Computed values

With r2SCAN+rVV10, we obtain for triclinic C₂₂H₂₄N₂O₁₈ in P-1 a formation energy per atom of -0.67 eV/atom.
With r²SCAN, we obtain for orthorhombic Sm₂ThS₅ in Pnma a me* (DOS) of 0.75 m_e, a NC (300 K) of 1.6e+19 cm⁻³, an E_CB2 − E_CB1 of 0.36 eV, a hole effective mass of 1.0 m_e, a mh* (DOS) of 2.2 m_e and an effective DOS Nv (T = 300 K) of 8.3e+19 cm⁻³.
Calculations on tetragonal Sr₂YPt₄In₃ in P-4m2 with r²SCAN yield a reflectivity for light of wavelength 450 nm of 43 %, a reflectivity for light of wavelength 550 nm of 50 %, a reflectivity for light of wavelength 633 nm of 60 % and a reflectivity for light of wavelength 650 nm of 61 %.
Calculations on hexagonal WMoSeS₃ in P-6m2 with r²SCAN yield a r2SCAN gap without SOC of 0.79 eV.
Calculations on cubic CLYB (Cs₂LiYBr₆) in Fm-3m with r2SCAN+rVV10 yield an average electron effective mass of 1.50 m_e.
With r2SCAN+rVV10, we obtain for monoclinic TiNbSe₄ in C2/m an absorption cross section per particle volume (C_abs/V) for a small sphere immersed in water, 400 to 700 nm of 17 μm²/μm³ and an absorption cross section per particle volume (C_abs/V) for a small sphere immersed in water, 700 to 1350 nm of 7.1 μm²/μm³.
With r2SCAN+rVV10, we obtain for rhombohedral CaReBr₆ in R-3 a Re 5d orbital occupancy per atom of 5.1, a band center ε_5d − E_VBM of occupied Re states of -2.91 eV, a Br 4p orbital occupancy per atom of 5.4 and a band center ε_4p − E_VBM of occupied Br states of -2.38 eV.
Calculations on monoclinic potassium hydroxide (KOH) in P2₁/c with r²SCAN yield an average electron effective mass of 0.47 m_e.
Calculations on triclinic La₁₁V₁₂O₃₆ in P1 with r2SCAN+U yield an average electron effective mass of 5.20 m_e.
Calculations on RhPdZnSn in I-4m2 with r²SCAN yield a wavelength of the reflectance dip of 530 nm and a reflectance R(λ_dip) of 39 %.
Calculations on CaSiO3 in P21/m with r²SCAN yield a dNN(Si–O) of 1.59 Å and a dNN(Ca–O) of 2.23 Å.
Calculations on AuGe2Te2 in C2/c with r2SCAN+rVV10 yield an interband imaginary permittivity ε″ at 3 eV of 17 and an interband imaginary permittivity ε″ at 5 eV of 8.0.